First-principles data

compound, case, theory, remark, adsorption energy (negative if bound) [eV]
"O3 on O-terminated TiN(111), with a full O layer occupying the next N layer's sites", "not dissociated, surface concentration 1.08E14 cm-2", r2SCAN+rVV10, "not checked against measurements; an idealized termination; at best metastable, as a reacted form is lower in r2SCAN+rVV10; a bond of the surface opens", -3.59